Simulation summary

DFT (r2SCAN) run on ordered Hf0.5Zr0.5O2 [Cmmm], substitutional Rh impurity at the Zr site (remark: the spin is unsure) finished: no. of unpaired electrons for defect charge +2 = 3, no. of unpaired electrons for defect charge +1 = 2, no. of unpaired electrons for defect charge 0 = 1, no. of unpaired electrons for defect charge -1 = 0.0, no. of unpaired electrons for defect charge -2 = 1, no. of unpaired electrons for defect charge -3 = 2
DD-r2SCAN run on monoclinic Ga2O3, substitutional C impurity at the O site adjacent to a substitutional Zn impurity at the Ga site, in its lowest form at each charge (remark: the pair may not be bound; not checked against measurements) finished: algebraically smallest eigenvalue of Pij, the elastic dipole tensor, in the -1 charge state with EF at the valence-band edge (positive if the crystal expands) = -2.5 eV, median eigenvalue of Pij for q = -1 and EF = Ev (positive = lattice expansion) = 15.9 eV, largest principal value of the elastic dipole tensor in charge state -1 with the Fermi level at the VBM (positive for lattice expansion) = 15.9 eV
PBEsol (partly with r2SCAN force constants) + T-matrix and Boltzmann transport run on 4H-SiC [P63mc], substitutional W impurity at the C site, 4H polytype, hexagonal (h) C site, charge +3, 1 unpaired electron, W relaxed off the site, like an interstitial beside a vacancy, no free-carrier scattering, 1e20 defects/cm³, 300 K, relaxation-time approximation (remark: the same calculation in r2SCAN missed its lab check on dopants that give free carriers; the defect's scattering is probably a little low; leaves out scattering by the defect's spin or reorientation; from a small supercell, whose images affect the defect strongly) finished: frequency below which phonons contribute 50% of κL = 2.0 THz, phonon mean-free-path threshold below which 50% of heat conduction occurs = 560 nm
ωB97M-V//r2SCAN+rVV10 run on amorphous AlOF, ligand transfer F* + SiBr4 → Br* + SiFBr3, which hands Br to a top Al atom (originally bonded to 4 F and 2 O), 1.39 nm² cell (remark: r2SCAN+rVV10 missed its lab check on barriers; a lower path may exist; includes a rearrangement after desorption; one site of one small amorphous model; the barrier may be largely the molecule's release from another site; the starting site has a lower form) finished: overall activation energy with desorption included, taken as the largest climb from any state to a later one = 1.34 eV
hybrid DFT (HSE06) run on interstitial O near the Al2O3/Si(001) interface, 0.6 Å into the Si from interface 2, the lower (001) face of Si against Al2O3, bonded to 2 Si at charge 0, bonded to 2 Al at charge -2, Fermi level at the VBM of Si, against O2 molecules (remark: one site in one model; not converged with the cell's size; its depth differs with its charge; not checked against measurements) finished: defect formation energy E_f for q = -2 = -0.92 eV
PBE0-D3(BJ)/SMD//B3LYP-D4 run on aqueous cleavage of the Si-Ge bond of SiH2-Ge on an edge of a ten-atom cage cut from silicon and capped with H, as on a (100) face, with Si elsewhere (a cluster model of SiGe) by HF, 3 further explicit waters, etchant at 1 mol/L, associative path (remark: this method missed its lab check; rough, as its top isn't a saddle; ωB97M-V's barriers for Ge and SiGe are far above those from measured etch rates) finished: maximum Gibbs energy rise from the reactants or any minimum to a later transition state at 25 °C = 102.6 kJ mol⁻¹, log10 of the pseudo-first-order Eyring rate constant per bond in s⁻¹ at 25 °C and 1 mol/L etchant = -5.2
ωB97X-D3(BJ) run on gaseous Ir(SiH3)(PF3)4 finished: electric dipole magnitude = 1.01 D
hybrid DFT (HSE06) run on a regular Si-Si bond with added N near the interface of SiO2 on Si0.5Ge0.5(001) strained to Si, 1.6 Å into the Si0.5Ge0.5 from interface 1 (remark: one site in one model; its rebonding leaves an atom further out short of a bond; this method missed its lab check) finished: 73Ge isotropic hyperfine interaction at the main spin-bearing atom, charge state 0 = -170.7 MHz
DFT (r2SCAN) run on a-GaZnO (Ga:Zn = 1:1), O atom (bonded to 1 Ga and 2 Zn; 3.82 Å from the defect) at interstitial H (charge -1; as a hydroxyl; nearest metals Ga at 2.5 Å, Zn at 2.6 Å, Zn at 2.7 Å, Ga at 2.7 Å and Ga at 3.6 Å) (remark: not checked against measurements; a learned potential made the glass; metals trap two of the electrons; includes a lasting rearrangement of the glass; without the cell's charged background, about 0.2 eV higher per unit of positive charge; with the core hole its sign may differ) finished: initial-state chemical shift of the O 1s binding energy from its mean in the defect-free film = -0.43 eV, O 1s BE shift (initial state only, same atom, defective minus pristine) = 0.11 eV
DFT (r2SCAN) run on Ti2AlN [P63/mmc], B bound to the N vacancy, B next to 6 Ti (remark: rough, from a coarse k-mesh) finished: defect relaxation volume = 5.7 Å³
r2SCAN ΔSCF run on a-In–Ga–Zn–O with cation ratio In:Ga:Zn = 2:3:1, Ga atom (neighbours O at 1.89, 1.92, 1.96 and 2.01 Å; H at 1.67 Å; nearest metal In at 3.13 Å; 1.67 Å from the defect) at interstitial H (charge -1; as H on metal; nearest metals Ga at 1.7 Å, In at 1.9 Å, Ga at 2.8 Å, Ga at 3.0 Å and Ga at 3.0 Å) (remark: not checked against measurements; a learned potential made the glass; usually not the lowest form at this charge; without the cell's charged background, about 0.2 eV higher per unit of positive charge) finished: Ga 2p core-level shift (CLS) from the mean Ga binding energy in the pristine film = 0.06 eV
HSE06 on r2SCAN geometries run on amorphous In2O3, O atom (bonded to 4 In; to 3 In without the defect; 3.74 Å from the defect) at interstitial H (charge +1; as a hydroxyl; nearest metals In at 2.4 Å, In at 2.6 Å, In at 2.7 Å, In at 2.9 Å and In at 3.0 Å) (remark: such values missed their lab check; a learned potential made the glass) finished: oxygen-17 quadrupolar coupling C_Q = -4.10 MHz
optB88-vdW//rev-vdW-DF2 run on CH3 adsorbed on Al-terminated γ-TiAl(110) precovered with 4.4 Al(CH3) per nm², 1.37 nm² cell (remark: the same calculation in rev-vdW-DF2 missed its lab check on clean surfaces) finished: surface binding energy of the adsorbate, Eb (negative if bound) = -2.06 eV, adsorption energy difference from the bare surface (positive if weaker) = -0.17 eV
DFT-PBEsol run on non-polar orthorhombic (Pbcn) Hf0.5Zr0.5O2 with Se on 3.12% of the anion sites, stress-free, one quasi-random Hf16Zr16O62Se2 cell (remark: not checked against measurements) finished: minimum pseudocubic lattice parameter = 5.000 Å, pseudocubic lattice parameter bpc, with apc ≤ bpc ≤ cpc = 5.225 Å, length of the longest pseudocubic cell edge = 5.711 Å
TASK run on N substituting for Si near the interface between SiO2 and Si(001), 1.5 Å into the Si from interface 2, at a site bonded to 2 O + 2 Si (remark: one site in one model; one charge is only metastable; a nearby site is lower; a lower state of another sort isn't counted; the same calculation in HSE06 missed its lab check) finished: ε(-2/-3) − E_VBM, Si = 1.41 eV
DFT (r2SCAN) run on Si [Fd-3m], ordered alloy with Se on 1 of 16 Si sites, neutral Si15Se cell of symmetry R3m, in tension along [111], other stresses relaxed (remark: the cell distorts with no load, and only one orientation of that was followed; a metastable form, as the cell has a lower one with no load) finished: strain perpendicular to both the pulling direction and [1-10] at 1% axial extension = -0.2 %, strain perpendicular to both the pulling direction and [1-10] at 2.5% axial extension = -0.5 %, strain perpendicular to both the pulling direction and [1-10] at 5% axial extension = -0.9 %, strain perpendicular to both the pulling direction and [1-10] at 7.5% axial extension = -1.3 %, strain perpendicular to both the pulling direction and [1-10] at 10% axial extension = -1.6 %, strain perpendicular to both the pulling direction and [1-10] at 12.5% axial extension = -1.8 %
PBE0-D3(BJ)/SMD//B3LYP-D4 run on the aqueous cleavage of the Si-O bond of Si(CH2SiH3)(OH)2-OSiH3 (a cluster model of a low-k film or a silane's monolayer) by water (helped by H3PO4), 3 further explicit waters, etchant at 1 mol/L, associative path (remark: this method missed its lab check) finished: G(reactant complex) − G(separated reactants) at 25 °C = 9.7 kJ mol⁻¹, Gibbs free energy change for forming the intermediate adduct from the separated reactants at 25 °C = 94.7 kJ mol⁻¹, relative Gibbs energy of the post-reaction complex (25 °C, separated reactants as zero) = 20.3 kJ mol⁻¹
hybrid DFT (HSE06) run on rutile TiO2 [P42/mnm], Ru on Ti's site, charge +1, spin 3/2, about D2h symmetry, nucleus: Ru with 6 O at 1.92 to 1.96 Å, part of the defect and with the most spin (remark: transition-metal guests' couplings missed their lab check; the orbital term is left out, and may be large) finished: weakest principal component of the ruthenium-101 hyperfine interaction = 67.2 MHz, ¹⁰¹Ru A-tensor eigenvalue with the second-largest absolute value = 68.5 MHz, A(¹⁰¹Ru) principal component of largest magnitude = 70.9 MHz, A_iso core-polarization term for ¹⁰¹Ru = 20.5 MHz
r2SCAN + T-matrix and Boltzmann transport run on zinc-blende ZnSe, interstitial H atom, charge +1, no free-carrier scattering, 1e20 defects/cm³, 300 K, relaxation-time approximation (remark: this method missed its lab check on dopants that give free carriers; the defect's scattering is probably a little low; rough, as an atom is too loosely held to be harmonic) finished: frequency below which phonons contribute 50% of κL = 1.5 THz, phonon mean-free-path threshold below which 50% of heat conduction occurs = 60 nm
r2SCAN molecular dynamics run on Si0.5Ge0.5(100)-(2×1), with one Cl on each dimer atom, one impact of a neutral 25 eV Xe atom, incident along the normal, aimed at a point 0.1 Å from the highest Si atom, on a line that passes 0.64 Å from Cl 1.9 Å above the top and 0.10 Å from Si at the top, slab at 0 K, depths below the host's highest atom, negative above it (remark: one trajectory, not a mean) finished: ΔPE at 63.2 fs = 3.28 eV, ΔPE at 82.7 fs = 5.18 eV, ΔPE at 210.9 fs = 17.51 eV, ΔPE at 336.9 fs = 14.00 eV, ΔPE at 456.9 fs = 12.33 eV, ΔPE at 612.9 fs = 10.73 eV
r2SCAN+rVV10 run on a single Au adatom on bare CoSi2(111), ending in a Si-Co-Si trilayer, unreacted with the surface (remark: this method missed its lab check) finished: adatom binding energy Eb, free-atom reference (positive = bound) = 4.16 eV
DFT (r2SCAN) run on amorphous In-Ga oxide (In:Ga = 2:1), O atom (bonded to 3 In and 1 Ga; 3.23 Å from the defect) at an O vacancy holding one H (charge +1; as H on metal; the missing O was bonded to 2 In and 2 Ga; nearest metals Ga at 1.8 Å, In at 2.2 Å, Ga at 2.3 Å, In at 2.4 Å and Ga at 3.4 Å) (remark: not checked against measurements; a learned potential made the glass; the structure isn't a minimum in HSE06; without the cell's charged background, about 0.2 eV higher per unit of positive charge; with the core hole its sign may differ) finished: initial-state chemical shift of the O 1s binding energy from its mean in the defect-free film = 0.18 eV, O 1s BE shift (initial state only, same atom, defective minus pristine) = 0.10 eV
rev-vdW-DF2 run on Ta(CH3O)3 adsorbed on Al-terminated Al3Ta(110) precovered with 10.8 O per nm², 1.4 nm² cell (remark: the surface itself rearranges; the layer rearranges into a lower form than its reference) finished: work function shift upon adsorption = -1.33 eV, largest harmonic frequency of the adsorbed species = 3037 1/cm
PW6B95-D3(BJ)//ωB97X-D3(BJ) run on product adduct in the gas-phase ligand-exchange reaction of MoH(O)2Br with AlH3 to give MoH2(O)2 and AlH2Br, singlet (remark: not checked against measurements) finished: enthalpy minus the summed enthalpies of the isolated reactants, all at 298 K = -184.7 kJ mol⁻¹
hybrid DFT (HSE06) run on wurtzite AlN, substitutional Zn impurity at the Al site adjacent to a N monovacancy, charge +1, spin 1/2, about Cs symmetry, nucleus: N with 4 Al at 1.85 to 1.91 Å, 1.85 Å from the atom with the most spin, mean of 2 alike finished: ¹⁴N Fermi contact hyperfine constant = 5.26 MHz, axial part b of the ¹⁴N hyperfine interaction (A∥ = a_iso + 2b) = 1.54 MHz, e²Qq/h (¹⁴N) = 0.45 MHz, η_EFG = 0.25, spin density integrated over the atom's Voronoi cell = 0.029 electrons, site-projected net spin of s character (PAW sphere) = 0.002 electrons
DFT (r2SCAN) run on Mo3Si [Pm-3n], Be on Si's site, rich limits set by the pure elements or spontaneous vacancies, ignoring other compounds (remark: not checked against measurements) finished: Be impurity formation energy in the Mo-rich limit, referenced to bulk Be = -0.41 eV, Be impurity formation energy in the Si-rich limit, referenced to bulk Be = 0.91 eV
RPBE//rev-vdW-DF2 run on transfer of one hydrogen atom from N2H4* to the surface, leaving NH2NH*, on Mo(110) initially covered with 2.3 EtCp groups/nm², 1.75 nm² cell finished: intrinsic activation energy of the surface step, from the adsorbed reactant = 0.85 eV, reverse Ea relative to isolated adsorbed products = 1.44 eV
RPBE + defect scattering theory run on Zr4Al3 [P6/mmm], interstitial O next to a vacancy of Zr, vacancy on the 2e Zr site (remark: not checked against measurements) finished: isotropic average of the dilute-limit defect resistivity per at.% = 44.2 μΩ cm per at.%
r2SCAN ΔSCF on HSE06+D3(BJ) geometries run on a-HfO2 on monolayer WSe2, W atom (bonded to 1 H at 1.69 Å and 5 Se at 2.51 to 2.54 Å; bonded to the added H; 3.1 Å into the monolayer WSe2 from the other interface) at a Se vacancy with added 2 H (charge 0; 2.0 Å into the monolayer WSe2 from the interface) in a stack (remark: atoms' shifts narrowly missed their lab check; one small model of the interface) finished: W 4f BE shift with respect to the mean line of pristine 1L WSe2 = -0.29 eV
PBEsol ΔSCF on r2SCAN+rVV10 geometries run on bare Al(111), O atom (in C6O5W; bonded to C; one of 5 alike) of reacted W(CO)6 (split into C6O5W (on Al) and O (on Al)), coverage 0.91 per nm² (remark: its lab check passed, but had no case like this; other products may be lower) finished: O 1s binding energy (referenced to the Fermi level, calibrated to one measured line) = 532.75 eV
hybrid DFT (HSE06) run on ordered Ga0.25Al0.75P [P-43m], substitutional Na impurity at the Al site, an ordered alloy finished: PL FWHM (300 K, electron capture, initial charge -1) = 0.33 eV
hybrid DFT (HSE06) run on zinc-blende InP [F-43m], substitutional Sb impurity at the In site, in its lowest form at each charge finished: relaxation volume for q = +1, EF at the VBM = 8.4 Å³, trace of the relaxation volume tensor for q = +1, EF at the CBM = 22.5 Å³, sensitivity of the defect formation energy to biaxial tensile strain in the (001) plane, charge state +1, electron chemical potential at the VBM = -34 meV/%, first derivative of the defect formation energy with respect to tensile strain, [110] uniaxial stress, q = +1, Fermi level pinned at the top of the valence band = -17 meV/%